NbNiGe (P4/nmm), on the lattice of ZrNiGe | DFT-PBEsol | ab-plane electron-phonon resistivity at 300 K: 64.53 μΩ-cm | phonon-limited electrical resistivity ρc at 300 K: 60.47 μΩ-cm | λe-ph: 0.575 | electron MFP at 300 K: 2.326 nm
LaBiO4 (C2/c) | DFT-PBEsol | K0: 119 GPa